Computed values

CoSi (P2₁3, no. 198), carbon interstitial defect, most stable site, C taken from diamond / RPBE on rescaled r2SCAN geometries (remark: not checked against measurements) / solution energy (without zero-point energy): 4.00 eV